Computed values

compound, symmetry, method, remark, result
Cs2GeI4, I4/mmm, WC, doubtful: it includes the strain energy of another functional's geometry, enthalpy of formation -1.22 eV atom⁻¹
neptunium tetrabromide, I4_1/amd, OFR2, -, largest atomic spin magnetic moment 3.176 μB